| formula | case | method | remark | stable charge state q for any EF in the a-InGaZnO4 gap [e] |
|---|---|---|---|---|
| an O vacancy with added Cl near the interface of amorphous SiO2 on amorphous InGaZnO4 | 1.3 Å into the amorphous InGaZnO4 from interface 1 | HISS | one site in one model; shallow levels aren't counted | 1 |
| interstitial hydrogen near the interface between amorphous Al2O3 and the underlying amorphous InGaZnO4 | 1.7 Å from interface 2 in a-InGaZnO4, bonded to 1 O for q = +1 and to 1 In for q = -1 | TASK | one site in one model; shallow levels aren't counted | 1 |
| oxygen vacancy with 2 incorporated hydrogen atoms near the interface of amorphous HfO2 on amorphous InGaZnO4 | within non-crystalline InGaZnO4, 2.4 Å from interface no. 1 | HISS | one site in one model; shallow levels aren't counted; the passivant doesn't stay bonded at the defect; includes a wider rearrangement of the stack | 4 |